DFT results

Within EAM (force field), Ti7CoCu8 intermetallic (Pmm2) (+3% uniaxial strain along [001]) is found to have an E(ε) − E(0) of 1.135 meV atom⁻¹ and a uniaxial stress σ (positive in tension) of 0.804 GPa.
Hf4Si5Ge3 (Cm) was studied in DFT-r2SCAN, where its cell volume per atom equals 16.8 Å³ per atom.
BrF3K2Pd (Amm2) was studied in WC, where its ΔE_f equals -2.03 eV atom⁻¹.
Within DFT-r2SCAN, ScAuLiAl intermetallic (F-43m) is found to have a cell volume per atom of 16.4 Å³ per atom.
Within DFT-PBEsol, LaIrGa2 (Cmcm) is found to have a cell volume per atom of 20.4 Å³ per atom.
Within SCAN+rVV10, beta-plumbic oxide (-0.5% biaxial strain in the (110) plane) is found to have a theoretical bandgap of 0.00 eV. Experimentally, unstrained PbO2 (β, P42/mnm) has an optical gap of 1.7 eV.
Within MACE-MPA-0 (machine-learned potential), the palladium antimonide Pd3Sb2 (Ibam) is found to have a bulk modulus B_0 of 100 GPa.
Na2ZnBr2I2 (P1) was studied in DFT-HSE06, where its bulk modulus B_0 equals 7 GPa.
Within DFT-r2SCAN, Cd4MnSe4Te (I-4) is found to have a hole conductivity effective mass (directional harmonic mean) of 0.226 m₀, a modulus of rigidity (Hill average) of 14.97 GPa, a Young's modulus (Voigt–Reuss–Hill average) of 40.77 GPa, a single-crystal elastic constant C11 of 65.82 GPa, a single-crystal elastic constant C12 of 38.83 GPa and a single-crystal elastic constant C13 of 43.40 GPa.
InScB2N4 (I-42m) (on the lattice of InGaB2N4) was studied in DFT-HSE06, where its average nearest-neighbor distance equals 1.733 angstrom and its mean distance d_avg of the 4 nearest atoms from the Sc site equals 1.995 angstrom.
Within mBEEF, In3AlO (Pm-3m) (on the lattice of Sc3AlO) is found to have a mean density of states in a window of roughly ±0.2 eV centred on E_F of 0.419 states/eV per atom.
Within MACE-MPA-0 (machine-learned potential), Cu8Ga intermetallic (I4/mmm) is found to have a cell volume per atom of 12.3 Å³ per atom.
B1 lead monosulfide was studied in DFT (LDA) (remark: doubtful: the gap is so narrow that the bands may be crossed or inverted), where its theoretical bandgap equals 0.08 eV. Measurements on it find a band gap of 0.42 eV (NaCl type).
VCu5 intermetallic (Cmmm) was studied in DFT-PBEsol, where its cell volume per atom equals 12.0 Å³ per atom.
SrNiAl2 intermetallic (Cmcm) was studied in M06-SX, where its mean density of states in a window of roughly ±0.2 eV centred on E_F equals 0.322 states/eV per atom.
Cr2Ir3Pt3 intermetallic (Fmmm) (on the lattice of Cr2Co3Ir3) was studied in HISS, where its mean density of states in a window of roughly ±0.2 eV centred on E_F equals 0.405 states/eV per atom, its spin polarization near E_F equals 39.17 % and its maximum site-projected spin moment equals 3.002 Bohr magnetons.
the hafnium zirconium nickel arsenide Hf2ZrNi4As4 (I-42m) was studied in DFT-r2SCAN, where its theoretical minimum direct energy gap equals 0.926 eV.
B2BaGa2O7 (Cmcm) (-4.5% biaxial strain in the (001) plane, other dimensions held) was studied in DFT-HSE06, where its average nearest-neighbor distance equals 1.608 angstrom, its smallest first-neighbour distance of barium equals 2.581 angstrom and its longest Ba bond length in the first coordination shell equals 2.628 angstrom.
Within DFT-r2SCAN, ordered PbS0.2Se0.4Te0.4 (R-3m) (R-3m order with 14% unlike pairs) is found to have a volumetric mass density of 7.955 g/cm3, an average nearest-neighbor distance of 3.116 angstrom, a cell length a of 4.441 angstrom and a unit-cell edge length c of 108.6 angstrom.
Within DFT-r2SCAN, the strontium magnesium tin selenide SrMgSn2Se4 (Imma) (Imma order with 46% unlike pairs) is found to have a theoretical bandgap of 0.91 eV.
Within SevenNet-0 (machine-learned potential), Nb2Co3Cu (R-3m) (-1% biaxial strain in the (10-10) plane) is found to have a cell volume per atom of 12.8 Å³ per atom.
the magnesium silver tin telluride MgAg2SnTe4 (Ama2) was studied in SCAN (remark: doubtful: it includes the strain energy of another functional's geometry), where its relative energy vs. I-4 ordering equals 3.809 meV atom⁻¹.
Zr4MoIr3 intermetallic (I4/mmm) was studied in DFT-HSE06, where its theoretical bandgap equals 0.00 eV.
cubic SrVO3 (Pm-3m) (+2.25% shear strain between [110] and [001]) was studied in DFT-HSE06, where its maximum site-projected spin moment equals 0.854 Bohr magnetons.